{"compound": "Mg2SnGeN4", "space_group": "Pmn21", "system": "point defect Cu_{i}", "method": "r²SCAN, against HSE06's band edges", "defect's deepest level, from the nearer band edge [eV]": 0.21}
{"compound": "stannite Cu2HgSnS4", "system": "point defect Fe_{i}", "method": "r²SCAN, against HSE06's band edges", "defect's deepest level, from the nearer band edge [eV]": 0.29}
{"compound": "TlYW2O8", "space_group": "C2/c", "system": "point defect N_{O}", "method": "r²SCAN, against HSE06's band edges", "defect's deepest level, from the nearer band edge [eV]": 1.27, "dopant acceptor level above the valence-band top [eV]": 1.27}
{"compound": "MgO", "space_group": "Fm-3m", "system": "Li on Mg's site", "method": "r²SCAN, against HSE06's band edges", "defect's deepest level, from the nearer band edge [eV]": 1.22, "dopant acceptor level above the valence-band top [eV]": 1.22}
{"compound": "Sr2AuP", "space_group": "P21/m", "system": "Ca on Au's site", "method": "r²SCAN+rVV10, against HSE06's band edges", "defect's deepest level, from the nearer band edge [eV]": 0.24}
{"compound": "CdIn4Sb4Se", "space_group": "R3m", "system": "interstitial H", "method": "r²SCAN+rVV10, against HSE06's band edges", "defect's deepest level, from the nearer band edge [eV]": 0.02, "defect's donor level, below the conduction-band bottom [eV]": 0.02, "defect's acceptor level, above the valence-band top [eV]": 0.30, "formation energy of interstitial H⁺ at the valence-band top [eV]": 1.37}
{"compound": "HfGe2O6", "space_group": "C2/c", "system": "point defect Sc_{i}", "method": "r²SCAN, against HSE06's band edges", "defect's deepest level, from the nearer band edge [eV]": 2.47}
{"compound": "InGa3N4", "space_group": "Cm", "system": "point defect Mo_{Ga}", "method": "r²SCAN, against HSE06's band edges", "defect's deepest level, from the nearer band edge [eV]": 0.96}
{"compound": "InTa7O19", "space_group": "P-6c2", "system": "point defect Mg_{i}", "method": "r²SCAN, against HSE06's band edges", "defect's deepest level, from the nearer band edge [eV]": 0.53}
{"compound": "Hg3ZnS4", "space_group": "P-43m", "system": "point defect H_{i}", "method": "a hydrogen-like model (on r²SCAN+rVV10's band mass)", "remark": "a hydrogen-like estimate", "defect's deepest level, from the nearer band edge [eV]": 0.00, "defect's donor level, below the conduction-band bottom [eV]": 0.00}
{"compound": "MgGa2GeN4", "space_group": "I-42m", "system": "point defect Au_{i}", "method": "r²SCAN, against HSE06's band edges", "defect's deepest level, from the nearer band edge [eV]": 0.65}
{"compound": "Bi4SiSe7", "space_group": "P-3m1", "system": "point defect As_{i}", "method": "r²SCAN+rVV10, against HSE06's band edges", "defect's deepest level, from the nearer band edge [eV]": 0.22}
{"compound": "wurtzite InSb", "system": "point defect Mg_{i}", "method": "r²SCAN+rVV10, against HSE06's band edges", "defect's deepest level, from the nearer band edge [eV]": 0.01}
{"compound": "Ag2CdSiSe3S", "space_group": "Cm", "system": "Zn on Si's site", "method": "r²SCAN+rVV10, against HSE06's band edges", "defect's deepest level, from the nearer band edge [eV]": 0.45}
{"compound": "ZnTe", "space_group": "P6422", "system": "interstitial H", "method": "r²SCAN+rVV10, against HSE06's band edges", "defect's deepest level, from the nearer band edge [eV]": 0.58, "defect's donor level, below the conduction-band bottom [eV]": 0.58, "defect's acceptor level, above the valence-band top [eV]": 0.85, "formation energy of interstitial H⁺ at the valence-band top [eV]": 1.27}
{"compound": "half-Heusler ScPtSb", "space_group": "F-43m", "system": "point defect H_{i}", "method": "r²SCAN+rVV10, against HSE06's band edges", "defect's deepest level, from the nearer band edge [eV]": 0.17, "defect's donor level, below the conduction-band bottom [eV]": 0.79, "defect's acceptor level, above the valence-band top [eV]": 0.17, "formation energy of interstitial H⁺ at the valence-band top [eV]": 1.81}
{"compound": "In4AsP3", "space_group": "P-43m", "system": "point defect Al_{i}", "method": "r²SCAN+rVV10, against HSE06's band edges", "defect's deepest level, from the nearer band edge [eV]": 0.44}
{"compound": "Cd8Te7Se", "space_group": "F-43m", "system": "interstitial Mn", "method": "r²SCAN+rVV10, against HSE06's band edges", "defect's deepest level, from the nearer band edge [eV]": 0.07}
{"compound": "magnesite (MgCO3)", "space_group": "R-3c", "system": "point defect B_{C}", "method": "r²SCAN+rVV10, against HSE06's band edges", "defect's deepest level, from the nearer band edge [eV]": 2.60, "dopant acceptor level above the valence-band top [eV]": 2.60}
{"compound": "Zn2TiO4", "space_group": "Imma", "system": "point defect Be_{i}", "method": "r²SCAN, against HSE06's band edges", "defect's deepest level, from the nearer band edge [eV]": 0.53}
{"compound": "Sr3W2O9", "space_group": "C2/c", "system": "point defect Be_{i}", "method": "r²SCAN, against HSE06's band edges", "defect's deepest level, from the nearer band edge [eV]": 0.85}
{"compound": "ZnAl2GeN4", "space_group": "I-42m", "system": "point defect Ag_{i}", "method": "r²SCAN, against HSE06's band edges", "defect's deepest level, from the nearer band edge [eV]": 0.78}
{"compound": "CuCd2GaSe4", "space_group": "I-42m", "system": "point defect H_{i}", "method": "r²SCAN+rVV10, against HSE06's band edges", "defect's deepest level, from the nearer band edge [eV]": 0.16, "defect's donor level, below the conduction-band bottom [eV]": 0.16, "defect's acceptor level, above the valence-band top [eV]": 1.20, "formation energy of interstitial H⁺ at the valence-band top [eV]": 0.76}
{"compound": "Sb3AsS6", "space_group": "Pmc21", "system": "point defect Cl_{S}", "method": "r²SCAN+rVV10, against HSE06's band edges", "defect's deepest level, from the nearer band edge [eV]": 0.13, "dopant donor level below the conduction-band bottom [eV]": 0.13, "defect's acceptor level, above the valence-band top [eV]": 1.32}
{"compound": "zinc-blende BeS", "space_group": "F-43m", "system": "point defect Li_{Be}", "method": "r²SCAN, against HSE06's band edges", "defect's deepest level, from the nearer band edge [eV]": 0.68, "defect's acceptor level, above the valence-band top [eV]": 0.68}
{"compound": "Bi4SeS5", "space_group": "C2/m", "system": "point defect H_{i}", "method": "a hydrogen-like model (on r²SCAN+rVV10's band mass)", "remark": "a hydrogen-like estimate", "defect's deepest level, from the nearer band edge [eV]": 0.00, "defect's donor level, below the conduction-band bottom [eV]": 0.00}
{"compound": "SnGe3O8", "space_group": "Immm", "system": "Te on Sn's site", "method": "r²SCAN, against HSE06's band edges", "defect's deepest level, from the nearer band edge [eV]": 0.83}
{"compound": "Y3BiO6", "space_group": "R-3", "system": "point defect Sr_{Y}", "method": "r²SCAN, against HSE06's band edges", "defect's deepest level, from the nearer band edge [eV]": 0.96, "dopant acceptor level above the valence-band top [eV]": 0.96}
{"compound": "MgGaAlO4", "space_group": "P4122", "system": "interstitial Ga", "method": "r²SCAN, against HSE06's band edges", "defect's deepest level, from the nearer band edge [eV]": 2.04}
{"compound": "3C-SiC", "space_group": "F-43m", "system": "point defect Ag_{i}", "method": "r²SCAN, against HSE06's band edges", "defect's deepest level, from the nearer band edge [eV]": 0.43}
{"compound": "hexagonal GaN", "system": "point defect Ag_{i}", "method": "r²SCAN, against HSE06's band edges", "defect's deepest level, from the nearer band edge [eV]": 0.43}
{"compound": "Bi2Mo3O12", "space_group": "P21/c", "system": "interstitial Al", "method": "r²SCAN, against HSE06's band edges", "defect's deepest level, from the nearer band edge [eV]": 1.08}